DFT results

Au2CoCuSn4 (P2/m, monoclinic), Cd substitutional on Cu (Cd_Cu), site fraction 1/4; r²SCAN; unit-cell parameter a 5.333 Å; b 4.224 Å; lattice parameter c 7.235 Å; average bond length at the dopant site (8 nearest neighbors) 2.843 Å; relative change in mean atomic volume 2.471 %
ScOF (scandium oxyfluoride) (P4_12_12, tetragonal), S substitutional on O (S_O), site fraction 1/16; HSE; unit-cell parameter a 4.942 Å; lattice parameter c 6.403 Å; average bond length at the dopant site (3 nearest neighbors) 2.373 Å; relative change in mean atomic volume 2.901 %
β-Mn-type Al2CMo3, Zn substitutional on Al (Zn_Al), site fraction 1/16; r²SCAN; unit-cell parameter a 6.852 Å; relative change in mean atomic volume -0.032 %
Ag5Hf (P4/mmm, tetragonal); r²SCAN; unit-cell parameter a 2.980 Å; lattice parameter c 12.14 Å; D_calc 11.05 g/cm^3; average nearest-neighbor distance ⟨d_NN⟩ 2.901 Å; average distance from Hf to its 12 nearest neighbors 2.990 Å
ordered Hg0.75Zn0.25S0.5Se0.5 (Pmm2, orthorhombic); r²SCAN; unit-cell parameter a 4.141 Å; b 8.399 Å; lattice parameter c 5.956 Å
Sn6V6Y (P6/mmm, hexagonal), Sb substitutional on Sn (Sb_Sn) (6-fold site), site fraction 1/18; r²SCAN; unit-cell parameter a 5.480 Å; lattice parameter c 9.196 Å; average bond length at the dopant site (6 nearest neighbors) 2.770 Å; relative change in mean atomic volume -0.118 %
Sr2ZrTaO6 (P-1); r²SCAN; unit-cell parameter a 5.746 Å; b 5.749 Å; lattice parameter c 5.758 Å
CsCaI3 (R-3c); HSE; unit-cell parameter a 8.791 Å; lattice parameter c 21.08 Å
N2NbY (P6_3/mmc, hexagonal); r²SCAN; unit-cell parameter a 3.188 Å; lattice parameter c 11.06 Å
BiSb2Sc4 (I-42d, tetragonal); r²SCAN; unit-cell parameter a 8.782 Å; lattice parameter c 8.688 Å
HfZr3MoC5 (R3m); r²SCAN; unit-cell parameter a 3.267 Å; lattice parameter c 39.98 Å
Ag2S3Si (P2_1/c, monoclinic), Au substitutional on Ag (Au_Ag) (3-fold site), site fraction 1/8; GGA-PBEsol; unit-cell parameter a 6.588 Å; b 6.572 Å; lattice parameter c 13.22 Å; average bond length at the dopant site (3 nearest neighbors) 2.512 Å; relative change in mean atomic volume 1.954 %
InPt9Zn2 (P4/mmm, tetragonal); r²SCAN; unit-cell parameter a 3.933 Å; lattice parameter c 11.83 Å
V3RuRh4 (Amm2); r²SCAN (remark: doubtful: the cells may be in different spin or electronic states, so their differences needn't come from the stated change); unit-cell parameter a 4.285 Å; b 5.375 Å; lattice parameter c 9.326 Å
Ni2As (Fm-3m), Ga substituting for As, 12.5% Ga; r²SCAN; unit-cell parameter a 5.419 Å; average bond length at the dopant site (8 nearest neighbors) 2.377 Å; relative change in mean atomic volume -0.091 %
CrRh2Se4 (P-1, triclinic), Ir substitutional on Rh (Ir_Rh), site fraction 1/8; r²SCAN; unit-cell parameter a 3.678 Å; b 6.518 Å; lattice parameter c 6.692 Å; average bond length at the dopant site (7 nearest neighbors) 2.578 Å; relative change in mean atomic volume 0.264 %
ordered Sn0.25Ge0.75O2 (Pmmm, orthorhombic), F substitutional on O (F_O) (site 3 of 4), site fraction 1/32; r²SCAN; unit-cell parameter a 2.973 Å; b 6.428 Å; lattice parameter c 6.413 Å; average bond length at the dopant site (3 nearest neighbors) 2.088 Å; relative change in mean atomic volume 1.879 %
CuInS2 (copper indium sulfide) (R3m, rhombohedral); r²SCAN; unit-cell parameter a 3.918 Å; lattice parameter c 19.17 Å
Ca2Ni2Zn (Immm, orthorhombic); r²SCAN; unit-cell parameter a 4.120 Å; b 5.245 Å; lattice parameter c 8.752 Å
Cs2AcYS4 (P2/m), As substituting for S (next to 2 Ac and 1 Y), 1 in 16; r²SCAN; unit-cell parameter a 7.472 Å; b 4.274 Å; lattice parameter c 8.509 Å; average bond length at the dopant site (3 nearest neighbors) 3.067 Å; relative change in mean atomic volume 0.949 %
ordered Cd0.75Hg0.25Se0.25Te0.75 (P1, triclinic), Bi substitutional on Cd (Bi_Cd) (site 3 of 3), site fraction 1/12; r²SCAN; unit-cell parameter a 4.632 Å; b 7.926 Å; lattice parameter c 7.987 Å; average bond length at the dopant site (4 nearest neighbors) 2.987 Å; relative change in mean atomic volume 2.541 %
CrZn6 (I4/mmm, tetragonal), Li substitutional on Zn (Li_Zn) (site 1 of 2), site fraction 1/24; r²SCAN; unit-cell parameter a 5.336 Å; lattice parameter c 7.556 Å; average bond length at the dopant site (10 nearest neighbors) 2.683 Å; relative change in mean atomic volume 0.619 %
Cd3Hg2Zn2S7 (Cm); r²SCAN; unit-cell parameter a 7.017 Å; b 4.052 Å; lattice parameter c 23.59 Å
Pb7S5Se2 (C2/m, monoclinic), In substitutional on Pb (In_Pb) (site 1 of 4), site fraction 1/21; r²SCAN; unit-cell parameter a 7.386 Å; b 4.268 Å; lattice parameter c 24.26 Å; average bond length at the dopant site (6 nearest neighbors) 2.764 Å; relative change in mean atomic volume -0.944 %
GeSi6 (R-3m, rhombohedral); r²SCAN; unit-cell parameter a 3.872 Å; lattice parameter c 66.27 Å
ordered In0.5Ga0.5P0.25Sb0.75 (Pmm2, orthorhombic); r²SCAN; unit-cell parameter a 4.346 Å; b 4.378 Å; lattice parameter c 12.41 Å
Mg5Hf3 (P4/mmm), In substituting for Mg (site 3 of 3), 1 in 20; r²SCAN; unit-cell parameter a 3.092 Å; lattice parameter c 18.68 Å; average bond length at the dopant site (12 nearest neighbors) 3.171 Å; relative change in mean atomic volume -0.041 %
Cd2Zn5S7 (Cm), Au substituting for Cd (site 1 of 2), 1 in 4; r²SCAN; unit-cell parameter a 12.92 Å; b 3.846 Å; lattice parameter c 11.83 Å; average bond length at the dopant site (4 nearest neighbors) 2.473 Å; relative change in mean atomic volume -0.945 %
Ag2Al3Ca2 (C2/m, monoclinic); r²SCAN; unit-cell parameter a 10.59 Å; b 4.479 Å; lattice parameter c 7.016 Å
4H-silicon carbide, Rh substitutional on Si (Rh_Si) (site 2 of 2), site fraction 1/16; r²SCAN; unit-cell parameter a 3.095 Å; lattice parameter c 10.12 Å; average bond length at the dopant site (4 nearest neighbors) 2.005 Å; relative change in mean atomic volume 1.603 %
Bi2GeTe4 (R-3m, rhombohedral), Y substitutional on Bi (Y_Bi), 7.14% Y-doped; r2SCAN+rVV10; unit-cell parameter a 4.335 Å; lattice parameter c 41.98 Å; average bond length at the dopant site (6 nearest neighbors) 3.093 Å; relative change in mean atomic volume 0.119 %
BaPdS2, (110) film, ≈11-Å-thick layer; GGA-PBEsol; unit-cell parameter a 5.589 Å; b 6.287 Å; average nearest-neighbor distance ⟨d_NN⟩ 2.521 Å; separation of the outermost nuclei along the surface normal 9.408 Å